{"compound": "o-hafnium dioxide", "space_group": "#29", "system": "substitutional yttrium on the hafnium site (YHf), charge 0, spin 1/2, about C1 symmetry, nucleus: Hf with 7 O at 2.09 to 2.21 Å, 2.13 Å from the atom with the most spin", "method": "DD-PBE0 on HSE06 geometries", "remark": "a lower, rearranged state exists; the defect's images may have set the spin's place; the electron may be partly the host's own; the isotropic part lacks core polarization", "Hf-177 isotropic HFCC [MHz]": -15.8, "¹⁷⁷Hf anisotropic hyperfine parameter b (A∥ = a + 2b) [MHz]": -0.51}